1. geikielite (TiMgO<sub>3</sub>) (space group R-3, no. 148), (11-20) slab, d<sub>slab</sub> = 5.1 Å: MACE-MPA-0 (machine-learned potential) surface energy σ 1.11 J m-2
2. D022 VNi3 (space group I4/mmm), (100) surface, 7.0 Å film: DFT (r2SCAN) (remark: doubtful: it includes the strain energy of another functional's geometry) surface energy σ 2.95 J m-2
3. hcp Hf (0001), d<sub>slab</sub> = 17.7 Å: WC (remark: doubtful: it includes the strain energy of another functional's geometry) surface energy σ 1.84 J m-2
4. Co<sub>2</sub>AgNaO<sub>4</sub> (010) (space group C2/m, no. 12), d<sub>slab</sub> = 7.2 Å: DFT (PBE) (remark: doubtful: it includes the strain energy of another functional's geometry) surface energy σ 1.25 J m-2
5. NiSi (100) (space group Pmmn, no. 59), d<sub>slab</sub> = 8.9 Å: DFT (PBEsol) surface energy σ 1.79 J m-2
6. Ir2ZnB2 (space group I4/mmm), (101) surface, 11.6 Å film: vdW-DF (remark: doubtful: it includes the strain energy of another functional's geometry) surface energy σ 2.11 J m-2
7. orthorhombic InS (010), d<sub>slab</sub> = 5.3 Å: DFT (PBEsol) surface energy σ 0.60 J m-2
8. rock-salt CsCl (space group Fm-3m), (110) surface, 9.7 Å film: DFT (PBEsol) surface energy σ 0.20 J m-2
9. FeMgF<sub>4</sub> (100) (space group Cmmm, no. 65), d<sub>slab</sub> = 10.0 Å: DFT (r2SCAN) (remark: doubtful: it includes the strain energy of another functional's geometry) surface energy σ 0.58 J m-2
10. Zn<sub>5</sub>S<sub>3</sub>Se<sub>2</sub> (11-20) (space group R3m, no. 160), d<sub>slab</sub> = 7.6 Å: DFT (PBE) (remark: doubtful: it includes the strain energy of another functional's geometry) surface energy σ 0.30 J m-2
11. chalcopyrite-type SnZnSb<sub>2</sub> (110), d<sub>slab</sub> = 8.8 Å: SCAN (remark: doubtful: it includes the strain energy of another functional's geometry) surface energy σ 0.56 J m-2
12. Al<sub>4</sub>GeO<sub>8</sub> (001) (space group C2/m, no. 12), d<sub>slab</sub> = 15.1 Å: rigid-ion Morse (force field) surface energy σ 2.41 J m-2
13. AlIn<sub>2</sub>Sb<sub>2</sub>As (010) (space group Imm2, no. 44), d<sub>slab</sub> = 13.3 Å: DFT (r2SCAN) (remark: doubtful: it includes the strain energy of another functional's geometry) surface energy σ 0.46 J m-2
14. CaAlAs (space group P3m1), (11-20) surface, 9.9 Å film: PBE+D3(BJ) (remark: doubtful: it includes the strain energy of another functional's geometry) surface energy σ 0.93 J m-2
15. VTaC<sub>2</sub> (110) (space group P4/mmm, no. 123), d<sub>slab</sub> = 10.9 Å: rVV10 (remark: doubtful: it includes the strain energy of another functional's geometry) surface energy σ 1.59 J m-2
16. α-Ta2C (space group P-3m1), (10-10) surface, 13.4 Å film: DFT (r2SCAN) surface energy σ 3.87 J m-2
17. Al<sub>6</sub>NiRu (11-20) (space group P-6m2, no. 187), d<sub>slab</sub> = 4.2 Å: PET-OMat-S (machine-learned potential) surface energy σ 1.26 J m-2
18. Heusler MnNi2Sn (space group Fm-3m), (110) surface, 8.4 Å film: DFT (PBE) (remark: doubtful: it includes the strain energy of another functional's geometry) surface energy σ 1.15 J m-2
19. AgLi<sub>4</sub>Cl<sub>5</sub> (100) (space group I4/mmm, no. 139), d<sub>slab</sub> = 5.6 Å: DFT (PBEsol) surface energy σ 0.48 J m-2
20. B2 KI (110), d<sub>slab</sub> = 6.1 Å: DFT (r2SCAN) (remark: doubtful: it includes the strain energy of another functional's geometry) surface energy σ 0.15 J m-2 [observed: KI (Fm-3m): surface energy = 0.139 J/m² ((001) face, extrapolated to 0 K, cleavage or contact angle)]
21. CsCl-type KCl (110), d<sub>slab</sub> = 8.1 Å: DFT (PBE) surface energy σ 0.18 J m-2 [observed: KCl (Fm-3m): surface energy = 0.11 J/m² (298 K)]
22. Cu<sub>2</sub>SrSb<sub>2</sub> (100) (space group P4/nmm, no. 129), d<sub>slab</sub> = 4.5 Å: DFT (r2SCAN) surface energy σ 0.59 J m-2
23. HfBaO<sub>2</sub> (11-20) (space group R3m, no. 160), d<sub>slab</sub> = 3.7 Å: DFT (PBEsol) surface energy σ 0.21 J m-2
24. L10 NiPt (space group P4/mmm), (110) surface, 5.8 Å film: MEAM (force field) surface energy σ 2.18 J m-2